Simulation summary

| Compound | Space group | Case | Theory | Calculated smallest valence-to-conduction band gap at the same k-point [eV] |
|---|---|---|---|---|
| CH3SiNO | Pnma | at p = 6 GPa | DD-r2SCANH | 8.323 |